Computed values

With HSE06-D3(BJ)//r2SCAN+rVV10, we obtain for the reaction N-AlCl2* + NH3 + NH3 → N-AlCl(NH2)* + NH3·HCl (co-reactant's ligand exchange; following N-H* + AlCl3 → N-AlCl2* + HCl; the grafted Al is bonded to one N and two NH2 of the surface) on β-Si3N4(0001) with 6.0 NH2 and 6.0 NH per nm² (1.50 nm² cell) (remark: not checked against measurements; other bonds change too) a reaction energy (from the separated reactants to the adsorbed products, before desorption) of -0.56 eV.

With HSE06 on r2SCAN geometries, we obtain for an O atom (bonded to 1 In and 2 Ga; 3.85 Å from the defect) at an O vacancy (charge +2; the missing O was bonded to 2 Ga and 1 Zn; nearest metals Ga at 1.9 Å, Zn at 2.1 Å, Ga at 2.6 Å, Ga at 3.4 Å and Ga at 3.4 Å) in In-Ga-Zn oxide (amorphous, 1:4:1 metal atomic ratio) (remark: such values missed their lab check; a learned potential made the glass; includes a lasting rearrangement of the glass) a quadrupole coupling C_Q of ¹⁷O of 5.04 MHz.

With HSE, we obtain for gold at a substitutional site neighboring interstitial chromium in diamond cubic Si (space group Fd-3m, #227) (μ_tot(q = +1) = 2 μB, μ_tot(q = 0) = 3 μB) (remark: may be a broken-symmetry spin state; such values missed their lab check) an emission width at 0 K (electron capture at charge +1) of 0.11 eV and an emission width at 0 K (hole capture at charge 0) of 0.11 eV.

Calculations on a Zn atom (bonded to 4 O; 3.19 Å from the defect) at an O vacancy (charge +2; the missing O was bonded to 2 In and 1 Zn; nearest metals In at 2.1 Å, Zn at 2.2 Å, In at 2.3 Å, Zn at 2.6 Å and Zn at 3.2 Å) in amorphous In-Zn mixed oxide with a molar In-to-Zn ratio of 1:2 with HSE06 on r2SCAN geometries (remark: such values missed their lab check; a learned potential made the glass) yield a quadrupole coupling C_Q of ⁶⁷Zn of -22.9 MHz.

Calculations on gaseous Si(OH)(OEt)3 (name: triethoxy(hydroxy)silane) with G0W0@ωB97X-D3(BJ)//ωB97X-D3(BJ) yield a binding energy of occupied level 13 (counted from the highest, with levels of like energy grouped) of 15.0 eV, a binding energy of occupied level 14 (counted from the highest, with levels of like energy grouped) of 15.7 eV, a binding energy of occupied level 15 (counted from the highest, with levels of like energy grouped) of 16.0 eV, a binding energy of occupied level 16 (counted from the highest, with levels of like energy grouped) of 16.4 eV, a binding energy of occupied level 17 (counted from the highest, with levels of like energy grouped) of 16.8 eV and a binding energy of occupied level 18 (counted from the highest, with levels of like energy grouped) of 17.3 eV.

Calculations on the reaction Rh(EtCp)(cod)* → Rh(cod)* + (EtCp)* on Rh(100) (cod: 1,5-cyclooctadiene) with harmonic transition-state theory on rev-vdW-DF2 (remark: this method missed its lab check on barriers; only an estimate, as no saddle converged) yield a log10 of the backward rate constant in s⁻¹ (300 °C, per site at unit coverages) of -13.4 and a log10 of the reaction probability per collision from the gas (300 °C) of 0.0.

Calculations on the reaction Si-O-H* + SiMe3(NMe2) → Si-O-SiMe3* + HNMe2 (next cycle's ligand exchange; following O-H* + SiCl4 → O-SiCl3* + HCl and then O-SiCl3* + H2O → O-SiCl2(OH)* + HCl and then O-SiCl2(OH)* + H2O → O-SiCl(OH)2* + HCl and then O-SiCl(OH)2* + H2O → O-Si(OH)3* + HCl; the grafted Si is bonded to one O of the surface) on α-cristobalite SiO2(101) surface with 4.9 single silanol groups/nm² (computational cell spanning 1.63 nm^2) with HSE06-D3(BJ)//r2SCAN+rVV10 with a CCSD(T) cluster correction (remark: r2SCAN+rVV10 missed its lab check on barriers; a barrierless path may exist) yield an activation barrier (from the adsorbed state) of 0.79 eV, a transition-state energy (relative to the separated reactants) of -0.21 eV and a reverse barrier (from the adsorbed products) of 1.14 eV.

With LC-ωPBE-D3(BJ)/SMD//B3LYP-D4 with no outer waters, we obtain for the aqueous equilibrium [Sn(OH)6]²⁻ + C6H8O7 ⇌ [Sn(C6H5O7)(OH)3]²⁻ + 3 H2O (ligand, in any protonation state: citrate) (remark: not checked against measurements, and ωB97M-V/SMD's mean absolute error on binding constants is 9.3 log units) a log10 of the equilibrium constant at 25 °C of 27.8.

With RPBE, we obtain for Mn substitution for Ru at the coincidence-lattice interface between RuAl(110) and O-terminated α-quartz SiO2(0001) (one impurity atom per 1.26 nm², near-coincidence match of 10:6 surface cells, in-plane rotation 0°, misfit accommodated by straining SiO2 1.1% and -1%) (remark: not checked against measurements; an idealized interface, with no sites tried inside the SiO2; the partner has distorted; the host has moments that may be an artifact; the interface was relaxed in a higher electronic state) a segregation energy from a substitutional site in bulk RuAl (negative if bound) (most stable site) of -1.17 eV.

With HSE, we obtain for Ga on Zr's site next to Nb on Zr's site in monoclinic ZrO2 (space group P21/c) (charge +1, spin 1/2, about C1 symmetry, nucleus: O with 3 Zr at 2.04 to 2.18 Å, 2.94 Å from the atom with the most spin) (remark: a lower, rearranged state exists) a net p spin on the atom (in its PAW sphere) of 0.021 electrons.

With a mean-field microkinetic model on r2SCAN+rVV10//rev-vdW-DF2 (worse than guessing on published processes), we obtain for thermal ALD of Ru on Ru(10-15) from Ru(acac)3, then O2 (doses: 10 Pa for 2 s then 100 Pa for 10 s, with 5 s purges, acac: acetylacetonate) (remark: this model missed its lab check; every site acts as a step edge in the model; the precursor already loosens a ligand as it lands; the model has no sink for the precursor's carbon, so any that stays limits growth; saturation is unsure, as dense layers rebuild the surface) a lowest temperature of the ALD window (scanned from 50 to 400 °C) of 175 °C.

Calculations on interstitial hydrogen neighboring the nitrogen self-interstitial in wurtzite GaN (space group P6_3mc, #186) (μ_tot(q = +1) = 1 μB, μ_tot(q = 0) = 0 μB) with HISS (remark: such values missed their lab check) yield an emission width at 0 K (electron capture at charge +1) of 0.44 eV and an emission width at 0 K (hole capture at charge 0) of 0.52 eV.

With ωB97X-D3(BJ), we obtain for the transition state of the gas-phase protolysis Ti(N(CH3)2)3Cp + N2H4 → Ti(N(CH3)2)2(NH2NH)Cp + HN(CH3)2 (along the singlet reaction coordinate) a H-N distance (forming bond) of 1.33 Å and a H-N Mayer bond order (forming bond) of 0.40.

Calculations on the decomposition of surface-bound CH3C(O)O to surface-bound CH2C(O)O and hydrogen adatom on Ir(100) with rev-vdW-DF2 (remark: this method missed its lab check) yield an activation barrier from the adsorbed reactant of 0.90 eV.

With PBE0-D3(BJ) on r2SCAN+rVV10 geometries, we obtain for one HF molecule in As2Se3 (amorphous) (in the limiting constriction of one cell, whose centre lies 2.24 Å from the nearest atom of the undistorted network, shortest contact 2.04 Å for H···Se) (remark: not checked against measurements; a learned potential made the glass; a lower path may be missing) a barrier to permeation (highest point of the easiest path through the glass, relative to the free gas) of 0.34 eV and a barrier to diffusion (highest point of the easiest path through the glass, relative to the lowest site) of 0.81 eV.

Calculations on a surface Si atom (bonded to 3 Co and 2 Si, and to Cl and W of the adsorbate; 0.1 Å below the adsorbate-free surface's top heavy atom) beside intact adsorbed WOCl4 on CoSi2(111) (bare, Si-Co-Si termination) (adsorbed at an areal density of 0.91/nm²) with PBEsol ΔSCF on r2SCAN+rVV10 geometries (remark: its lab check passed, but had no case like this; partly dissociated, with a bond stretched by over 18%; at best metastable, as a reacted form is lower) yield a core-level Si 2p3/2 binding energy (from the Fermi level, calibrated to one measured line) of 99.41 eV and a core-level Si 2p3/2 binding-energy shift (relative to the substrate's own line) of -0.16 eV.

Calculations on an ordered monolayer of the phosphonic acid C11H26NO3P (R-PO(OH)2 → RPO3H* + ½ H2, R = 11-aminoundecyl) on pristine (110) face of RuAl (1-molecule cell, 3.99 molecules/nm²) with r2SCAN+rVV10 on rev-vdW-DF2 geometries (remark: this kind of calculation missed its lab check; r2SCAN+rVV10's magnetism here may be an artefact; such changes were mostly too negative) yield a change in work function on coating of -2.05 eV.

Calculations on an intermediate in the gas-phase ligand-exchange reaction RuF5 + SiH2I2 → RuF4I + SiH2FI (quartet, with both the old and the new bonds) with ωB97X-D3(BJ) yield a Ru-F distance (bond that the reaction breaks) of 2.30 Å, a Ru-F Mayer bond order (bond that the reaction breaks) of 0.17, a Si-I distance (bond that the reaction breaks) of 2.46 Å, a Si-I Mayer bond order (bond that the reaction breaks) of 0.97, a Ru-I distance (bond that the reaction forms) of 2.84 Å and a Ru-I Mayer bond order (bond that the reaction forms) of 0.44.

With DD-PBE0 on HSE06 geometries, we obtain for a niobium-for-hafnium substitution neighboring interstitial hydrogen in m-HfO2 (charge -1, spin 1/2, about C1 symmetry, nucleus: H with 1 Nb at 1.76 Å and 1 Hf at 2.26 Å, part of the defect, 1.76 Å from the atom with the most spin) an isotropic ¹H hyperfine coupling a of -41.9 MHz, an axial ¹H hyperfine coupling b (A∥ = a + 2b) of 9.06 MHz and a net spin on the atom (in its Voronoi cell) of -0.005 electrons.

Calculations on a fluorine-for-oxygen substitution neighboring a zirconium-for-yttrium substitution in cubic O3Y2 (charge 0, on the Y site with 6 O at 2.25 to 2.33 Å, atom: O with 1 Zr at 2.07 Å and 3 Y at 2.28 to 2.35 Å, 2.1 Å from the defect) with HSE06 ΔSCF on r2SCAN geometries (remark: such values missed their lab check) yield a core-level O 1s binding-energy shift (relative to the perfect crystal) of 0.25 eV.

Calculations on the reaction Nb-O + CH3OH → Nb-OCH3 + H-O of one molecule with one Nb-O bond in Nb2O5 (amorphous) (at one typical 2.05 Å bond of the attacked NbO7 unit, leaving O shared by 2 Nb with a bond angle of 110°, transition-state values) with r2SCAN+rVV10 (remark: a learned potential made the glass; other bonds change too; the attacked bond doesn't fully break) yield a Bader charge of the attacked Nb of 2.83 e, a Bader charge of the leaving O of -1.17 e, a Bader charge of the molecule's O of -1.18 e and a Bader charge of the transferred H of 0.62 e.

Calculations on adsorbed AlH2Cl → adsorbed AlHCl + adsorbed H on η2-CuAl(001) with Al/Cu termination, lattice axes labelled so that b < c < a with harmonic transition-state theory on r2SCAN+rVV10//rev-vdW-DF2 (remark: the same calculation in rev-vdW-DF2 missed its lab check on barriers) yield a log10 of the forward rate constant in s⁻¹ (200 °C) of 5.5, a log10 of the forward rate constant in s⁻¹ (300 °C) of 6.9, a log10 of the forward rate constant in s⁻¹ (400 °C) of 7.8, a log10 of the backward rate constant in s⁻¹ (300 °C, per site at unit coverages) of 9.3 and a log10 of the reaction probability per collision from the gas (300 °C) of 0.0.

Calculations on an O atom (bonded to 3 Ga; 3.50 Å from the defect) at an O vacancy (charge 0; the missing O was bonded to 3 Ga; nearest metals Ga at 1.5 Å, Ga at 1.7 Å, Ga at 2.9 Å, Ga at 3.0 Å and Zn at 3.5 Å) in amorphous Ga-Zn oxide (Ga:Zn = 5:1) with LAK on r2SCAN geometries (remark: such values missed their lab check; a learned potential made the glass) yield a quadrupole coupling C_Q of ¹⁷O of 6.30 MHz.

With optB86b-vdW on r2SCAN geometries, we obtain for diffusion of interstitial cadmium in AlCTi2 (space group P6_3/mmc, #194) (remark: not checked against measurements) a migration barrier (within the (001) plane) of 0.21 eV and a solution energy at the highest saddle (against bulk Cd) of 1.70 eV.

With G0W0@ωB97X-D3(BJ)//ωB97X-D3(BJ), we obtain for gaseous SBr2 (name: sulfur dibromide) a binding energy of occupied level 1 (counted from the highest, with levels of like energy grouped) of 9.3 eV, a binding energy of occupied level 2 (counted from the highest, with levels of like energy grouped) of 11.1 eV, a binding energy of occupied level 3 (counted from the highest, with levels of like energy grouped) of 11.5 eV, a binding energy of occupied level 4 (counted from the highest, with levels of like energy grouped) of 13.2 eV, a binding energy of occupied level 5 (counted from the highest, with levels of like energy grouped) of 13.8 eV and a binding energy of occupied level 6 (counted from the highest, with levels of like energy grouped) of 14.8 eV.

With ωB97X-D3(BJ), we obtain for the homogeneous gas-phase protolytic reaction between Mo(CH3O)Cl4 and CH3OH producing Mo(CH3O)2Cl3 and HCl an activation entropy at 298 K and 1 bar (from separated reactants, doublet path) of -181.5 J/(mol K) and a zero-point contribution to the activation enthalpy (from separated reactants, doublet path) of -7.0 kJ/mol.

Calculations on an In atom (neighbours O at 2.10, 2.10, 2.12, 2.24 and 2.26 Å; nearest metal Ga at 3.18 Å; 2.59 Å from the defect) at interstitial H (charge +1; as a hydroxyl; nearest metals In at 2.6 Å, In at 2.6 Å, In at 2.8 Å, Ga at 2.8 Å and Ga at 3.0 Å) in amorphous In-Ga mixed oxide with a molar In-to-Ga ratio of 2:1 with LAK ΔSCF on r2SCAN geometries (remark: not checked against measurements; a learned potential made the glass; without the cell's charged background, about 0.2 eV higher per unit of positive charge) yield a core-level In 3d binding-energy shift (relative to its element's mean in the defect-free film) of 0.48 eV.

Calculations on carbon on the silicon site neighboring a nitrogen-for-carbon substitution in 4H-CSi (4H polytype, charge 0, spin 1/2, on the hexagonal site of C and the quasi-cubic site of Si, about Cs symmetry, nucleus: C with 4 Si at 1.88 to 1.90 Å, 4.41 Å from the atom with the most spin) with DD-PBE0 on HSE06 geometries yield an isotropic ¹³C hyperfine coupling a of 18.0 MHz, an axial ¹³C hyperfine coupling b (A∥ = a + 2b) of 1.79 MHz and a net spin on the atom (in its Voronoi cell) of 0.018 electrons.

Calculations on Cu diffusion along the coincidence interface of Rh(111) with Al-terminated α-Al2O3(0001) (matched at 3:1 surface cells, rotated by 30°, Al2O3 strained by -2.2% and -2.2%) with RPBE (remark: the same calculation in r2SCAN missed its lab check; an idealized interface; the cell's two interfaces act on each other across the thin layer) yield a migration barrier of the pair of substitutional Cu and a vacancy on Rh sites (along [-101]) of 1.37 eV, a migration barrier of the pair of substitutional Cu and a vacancy on Rh sites (along [1-21]) of 1.37 eV, a migration barrier of the Cu interstitial or interstitialcy (along [-101]) of 1.12 eV and a migration barrier of the Cu interstitial or interstitialcy (along [1-21]) of 1.12 eV.

Calculations on a Zn atom (neighbours O at 1.93, 1.93 and 1.95 Å; H at 1.68 Å; nearest metal In at 3.15 Å; 1.68 Å from the defect) at interstitial H (charge -1; as H on metal; nearest metals Zn at 1.7 Å, In at 1.9 Å, Zn at 2.2 Å, Zn at 3.3 Å and In at 3.5 Å) in In-Ga-Zn oxide (amorphous, 5:1:6 metal atomic ratio) with r2SCAN ΔSCF (remark: not checked against measurements; a learned potential made the glass; usually not the lowest form at this charge; without the cell's charged background, about 0.2 eV higher per unit of positive charge) yield a core-level Zn 2p binding-energy shift (relative to its element's mean in the defect-free film) of -0.17 eV.

With r2SCAN ΔSCF on HSE06 geometries, we obtain for an O atom (bonded to 2 Si at 1.61 to 1.62 Å with an angle of 138°; 3.8 Å from the defect's centre; 0.3 Å into the Si from the interface) at C on Si's site with added H (charge 0; spin moment 1 μB; 3.7 Å into the Si from the interface) in a stack of Si(001) with an overlayer of SiO2 (remark: atoms' shifts narrowly missed their lab check; one small model of the interface; the mean of any spin-split line) a core-level O 1s binding-energy shift (relative to the same atom without the defect) of -0.02 eV.

Calculations on Sn on C's site next to a vacancy of C in C (space group Fd-3m) (charge +1, spin 1/2, about C2h symmetry, nucleus: C with 3 C at 1.51 Å and 1 Sn at 2.09 Å, with the most spin, mean of 2 alike) with DD-PBE0 on HSE06 geometries yield an isotropic ¹³C hyperfine coupling a of 69.1 MHz, an axial ¹³C hyperfine coupling b (A∥ = a + 2b) of 27.6 MHz and a net spin on the atom (in its Voronoi cell) of 0.232 electrons.